Computed values

PBE+rVV10L predicts that Ta$_{2}$ZrN$_{3}$ (space group P-62m) (remark: doubtful: it includes the strain energy of another functional's geometry) has an E$_{form}$ of -1.36 eV atom⁻¹.